First-principles data

Compound	Space group	Case	Functional	Remark	Result
SnInAg	Cm	+2% biaxial strain in the (010) plane, other dimensions held	GGA-PBE	doubtful	shortest distance from Ag to its first shell of neighbours 3.124 Å
AlAgSb4O12	P2/m	-	GGA-PBEsol	-	shortest distance from Ag to its first shell of neighbours 2.274 Å; longest distance from Ag to its first shell of neighbours 2.315 Å
SnCuInAg	Pm	-	GGA-PBEsol	-	shortest distance from Ag to its first shell of neighbours 2.667 Å; longest distance from Ag to its first shell of neighbours 3.338 Å
scheelite-type AgTcO4	I41/a	+3% uniaxial strain along [001]	r2SCAN meta-GGA	doubtful	shortest distance from Ag to its first shell of neighbours 2.530 Å; longest distance from Ag to its first shell of neighbours 2.556 Å
Cu4AgAs3S4	Pm	-	GGA-PBE	-	shortest distance from Ag to its first shell of neighbours 2.445 Å; longest distance from Ag to its first shell of neighbours 2.774 Å
CuLiAg2Lu4S8	Cm	-	GGA-PBEsol	-	shortest distance from Ag to its first shell of neighbours 2.422 Å; longest distance from Ag to its first shell of neighbours 2.548 Å
Ag2Na3Cl5	C2/m	-	GGA-PBE	-	shortest distance from Ag to its first shell of neighbours 2.815 Å; longest distance from Ag to its first shell of neighbours 2.816 Å
Ag3Ir3Mo2W4	Pm	-	r2SCAN meta-GGA	-	shortest distance from Ag to its first shell of neighbours 2.746 Å; longest distance from Ag to its first shell of neighbours 2.880 Å
Al5Cu4Ag	C2/m	-	r2SCAN meta-GGA	-	shortest distance from Ag to its first shell of neighbours 2.651 Å; longest distance from Ag to its first shell of neighbours 2.735 Å
AuAg	Pm	-	GGA-PBEsol	-	shortest distance from Ag to its first shell of neighbours 2.850 Å; longest distance from Ag to its first shell of neighbours 2.907 Å
Na5AgF6	P2/m	-	GGA-PBE	-	shortest distance from Ag to its first shell of neighbours 2.434 Å; longest distance from Ag to its first shell of neighbours 2.512 Å